compound  space group  case  method  remark  result
Sr2CuOsO6  I4/m  (100) surface, 5.3 Å film  r²SCAN+D3(BJ)-ATM  -  highest spin magnetic moment among all atomic sites 0.416 μ_B
La2NiRuO6  P21/c  -  PBE0  -  calculated gap between the highest occupied and lowest unoccupied levels 2.558 eV; highest spin magnetic moment among all atomic sites 1.737 μ_B
Mg2Ge2SbAs3  C2, No. 5  -  DFT (r2SCAN)  -  hole eff. mass (directional harmonic avg.) 0.167 m_e; mixing energy relative to MgGeAs2 and MgGeSb2 in the I-42d structure 13.12 meV atom⁻¹
RbEuS2  R-3m  (11-20) surface, 8.3 Å film  MACE-MPA-0 (machine-learned potential)  -  surface energy 0.53 J m⁻²
MoTa2  C2/m, No. 12  -  N12  -  calculated electronic band gap 0.00 eV
Mg3CdTe4  P-4m2  I substituting for Te (next to 2 Cd and 2 Mg), 1 in 16  AM05  doubtful: it includes the strain energy of another functional's geometry  substitutional energy 1.16 eV
stannite ZnCu2GeS4  -  Ru_{Cu} center, 1 in 8  DFT (PBEsol)  doubtful  substitutional energy 2.36 eV
ZnNi12Sb3  P4/mmm, No. 123  -  AM05  doubtful: it includes the strain energy of another functional's geometry  formation enthalpy -0.21 eV atom⁻¹
Ni2HfAs2(11-20) surface  P-3m1, No. 164  7.9 Å film  r²SCAN+rVV10  -  vacuum work function 4.66 eV
VNb3Te8  R-3m, No. 166  -  DFT (LDA)  not the ground state  near-Fermi-level density of states (DOS, window half-width ≈ 0.4 eV) 0.675 states/eV per atom; spin polarisation near the Fermi level 4.11 %; highest spin magnetic moment among all atomic sites 1.133 μ_B
Sn2TeSe6  -  neutral Te_{Sn} center in a sheet, 27-atom cell  DFT (LDA)  -  electron affinity (EA) 5.23 eV
Ge5SeS5  P1, No. 1  -  PET-OMat-S (machine-learned potential)  -  formation enthalpy -0.20 eV atom⁻¹